How well do first-principles methods describe YMo6Se8 (R-3)?

Band gap
- calculated, r2SCAN: 0.00 eV
- expt.: 0 eV (a metal, no gap)

Lattice constant c
- calculated, r2SCAN: 11.82 Å
- expt.: 11.78 Å (rhombohedral, hexagonal axes)

Lattice constant a
- calculated, r2SCAN: 9.518 Å
- expt.: 9.43 Å (rhombohedral, hexagonal axes)